hybrid DFT (HSE06) gives rocksalt indium(III) arsenide in Fm-3m (-3% uniaxial deformation along [110]) an average DOS within approximately ±0.2 eV of the Fermi level of 0.462 states/eV per atom, a mean magnitude of the group velocity on the Fermi surface of 8.855 10⁵ m/s and a uniaxial stress (tension positive) of -2.171 GPa.
WC predicts that tetragonal SrAgSn3 in I4mm has an average DOS within approximately ±0.2 eV of the Fermi level of 0.301 states/eV per atom.
DFT (PBEsol) predicts that B19 VPt (-1.6% uniaxial deformation along [010]) has an average DOS within approximately ±0.2 eV of the Fermi level of 0.953 states/eV per atom, a mean magnitude of the group velocity on the Fermi surface of 3.250 10⁵ m/s, an energy difference ΔE with respect to the unstrained lattice of 6.024 meV atom⁻¹ and a uniaxial stress (tension positive) of -8.829 GPa.
DFT (PBEsol) predicts that tetragonal YNi2Ga2C in P4/mmm has an average DOS within approximately ±0.2 eV of the Fermi level of 0.436 states/eV per atom, a VRH shear modulus G of 79.36 GPa, an isotropic Young's modulus in the Voigt–Reuss–Hill (VRH) scheme of 203.2 GPa, a C11 of 271.0 GPa, a C12 of 109.9 GPa and a C13 of 94.91 GPa.
DFT (PBEsol) gives tetragonal CdAc2O4 in I4/mmm (lattice parameters set to MgAc2O4 values) an average DOS within approximately ±0.2 eV of the Fermi level of 0.070 states/eV per atom.
DFT (r2SCAN) gives rhombohedral Zr2Ir3Cd2 in R-3m (-1.2% uniaxial deformation along [1-100]) an average DOS within approximately ±0.2 eV of the Fermi level of 0.472 states/eV per atom, an energy difference ΔE with respect to the unstrained lattice of 1.416 meV atom⁻¹ and a uniaxial stress (tension positive) of -2.002 GPa.
DFT (r2SCAN) predicts that Nb5In in P4/mmm (+3.6% biaxial strain in the (001) plane) has an average DOS within approximately ±0.2 eV of the Fermi level of 0.748 states/eV per atom, an energy difference ΔE with respect to the unstrained lattice of 37.03 meV atom⁻¹ and an average in-plane normal stress (+ tensile, − compressive) of 8.456 GPa.
DFT-LDA gives SrMg2PtGe in I4mm an average DOS within approximately ±0.2 eV of the Fermi level of 0.463 states/eV per atom.
DFT (r2SCAN) gives orthorhombic Ag4Al in Immm an average DOS within approximately ±0.2 eV of the Fermi level of 0.232 states/eV per atom, a VRH shear modulus G of 30.09 GPa, an isotropic Young's modulus in the Voigt–Reuss–Hill (VRH) scheme of 82.61 GPa, a Poisson's ratio (Voigt–Reuss–Hill average) of 0.373, a longitudinal wave speed cL in a polycrystal of 4.045 km/s and a transverse sound velocity vt of the polycrystalline aggregate of 1.823 km/s.
vdW-DF3-opt1 predicts that cubic NiAuTe in F-43m has an average DOS within approximately ±0.2 eV of the Fermi level of 0.526 states/eV per atom, a mean magnitude of the group velocity on the Fermi surface of 6.110 10⁵ m/s, a VRH shear modulus G of 11.50 GPa, an isotropic Young's modulus in the Voigt–Reuss–Hill (VRH) scheme of 33.38 GPa, a C11 of 137.1 GPa and a C12 of 104.0 GPa.
BLYP predicts that tetragonal ordered Zr0.5Ti0.5AgSi2 in P4mm has an average DOS within approximately ±0.2 eV of the Fermi level of 0.485 states/eV per atom.
hybrid DFT (HSE06) gives cubic Au2Sb in Fm-3m an average DOS within approximately ±0.2 eV of the Fermi level of 0.307 states/eV per atom and a mean magnitude of the group velocity on the Fermi surface of 10.76 10⁵ m/s.
DFT (PBEsol) predicts that cubic LaYGaSi in F-43m has an average DOS within approximately ±0.2 eV of the Fermi level of 0.696 states/eV per atom, a mean magnitude of the group velocity on the Fermi surface of 4.202 10⁵ m/s, a C11 of 62.37 GPa, a C12 of 72.49 GPa, a C44 of 29.60 GPa and a direction-averaged ωp of 4.345 eV.
r2SCAN+SOC predicts that trigonal LaScNi2Sn2 in P-3m1 has an average DOS within approximately ±0.2 eV of the Fermi level of 0.428 states/eV per atom.
DFT (r2SCAN) gives tetragonal In2Pd3Zn in P4/mmm (lattice parameters set to Mg2Pd3Zn values) an average DOS within approximately ±0.2 eV of the Fermi level of 0.360 states/eV per atom, a direction-averaged ωp of 7.098 eV, a free-carrier plasma energy in the ab plane of 7.070 eV, a c-axis Drude plasma frequency of 7.154 eV, a product of resistivity and electron mean free path, averaged over directions of 9.576 10⁻¹⁶ Ω m² and a basal-plane ρλ of 8.934 10⁻¹⁶ Ω m².
r2SCAN+rVV10 gives tetragonal CrNi2Pd in P4/mmm an average DOS within approximately ±0.2 eV of the Fermi level of 1.085 states/eV per atom, a mean magnitude of the group velocity on the Fermi surface of 2.333 10⁵ m/s, a spin polarization near the Fermi level of 88.39 % and a largest on-site spin moment of 2.980 μ_B.
AM05 gives HfMoTi2Si4 in Pm an average DOS within approximately ±0.2 eV of the Fermi level of 0.546 states/eV per atom.
DFT-LDA predicts that monoclinic In3Al2Bi2 in C2/m (lattice parameters set to In3Ga2Bi2 values) has an average DOS within approximately ±0.2 eV of the Fermi level of 0.405 states/eV per atom.
DFT (PBEsol) gives rhombohedral TiNbC2 in R3m an average DOS within approximately ±0.2 eV of the Fermi level of 0.468 states/eV per atom, a mean magnitude of the group velocity on the Fermi surface of 3.253 10⁵ m/s, a VRH shear modulus G of 157.7 GPa, an isotropic Young's modulus in the Voigt–Reuss–Hill (VRH) scheme of 397.6 GPa, a C11 of 485.9 GPa and a C12 of 154.2 GPa.
hybrid DFT (HSE06) predicts that tetragonal V5RhZn2 in P-4m2 has an average DOS within approximately ±0.2 eV of the Fermi level of 0.704 states/eV per atom.
DFT (PBEsol) predicts that TiNbWAg in Pmmm has an average DOS within approximately ±0.2 eV of the Fermi level of 0.866 states/eV per atom, a mean magnitude of the group velocity on the Fermi surface of 3.662 10⁵ m/s, a VRH shear modulus G of 66.69 GPa, an isotropic Young's modulus in the Voigt–Reuss–Hill (VRH) scheme of 179.2 GPa, a direction-averaged ωp of 4.909 eV and a product of resistivity and electron mean free path, averaged over directions of 9.270 10⁻¹⁶ Ω m².
DFT (PBEsol) predicts that tetragonal LaNiP in I41md has an average DOS within approximately ±0.2 eV of the Fermi level of 0.507 states/eV per atom, a VRH shear modulus G of 54.22 GPa, an isotropic Young's modulus in the Voigt–Reuss–Hill (VRH) scheme of 141.2 GPa, a C11 of 191.9 GPa, a C12 of 72.33 GPa and a C13 of 85.80 GPa.
DFT-LDA gives orthorhombic ZrAuZnSn in Pmmm an average DOS within approximately ±0.2 eV of the Fermi level of 0.362 states/eV per atom and a mean magnitude of the group velocity on the Fermi surface of 6.163 10⁵ m/s.
DFT (PBEsol) gives AuInSn2 in P4/mmm (remark: doubtful) an average DOS within approximately ±0.2 eV of the Fermi level of 0.440 states/eV per atom and a mean magnitude of the group velocity on the Fermi surface of 8.228 10⁵ m/s.
optB88-vdW gives tetragonal ScAu5 in P4/mmm an average DOS within approximately ±0.2 eV of the Fermi level of 0.391 states/eV per atom.
r2SCAN+rVV10 predicts that trigonal ordered SnS0.5SeTe0.5 in P3m1 has an average DOS within approximately ±0.2 eV of the Fermi level of 0.182 states/eV per atom.
DFT (PBEsol) gives rhombohedral In2Al3N2Sb3 in R3m an average DOS within approximately ±0.2 eV of the Fermi level of 0.300 states/eV per atom.
WC gives orthorhombic Nb3Ru in Immm an average DOS within approximately ±0.2 eV of the Fermi level of 0.614 states/eV per atom, a mean magnitude of the group velocity on the Fermi surface of 5.175 10⁵ m/s and a structural energy difference relative to the P4/mmm form of 19.33 meV atom⁻¹.
hybrid DFT (HSE06) predicts that trigonal Y2LuAuZn2 in P-3m1 has an average DOS within approximately ±0.2 eV of the Fermi level of 0.584 states/eV per atom.
WC gives hexagonal ordered CaZnSi0.5Ge0.5 in P-6m2 an average DOS within approximately ±0.2 eV of the Fermi level of 0.231 states/eV per atom.
DFT (r2SCAN) predicts that orthorhombic CuZn2Ge in Pmm2 has an average DOS within approximately ±0.2 eV of the Fermi level of 0.274 states/eV per atom, a mean magnitude of the group velocity on the Fermi surface of 9.673 10⁵ m/s, a direction-averaged ωp of 7.777 eV and a product of resistivity and electron mean free path, averaged over directions of 9.410 10⁻¹⁶ Ω m².
LAK predicts that tetragonal Zr2PdZn3In2 in P-4m2 has an average DOS within approximately ±0.2 eV of the Fermi level of 0.411 states/eV per atom.